Computed values

Ag3NO3S [R3c] by r2SCAN+rVV10 -> conduction-band effective mass 0.64 m_0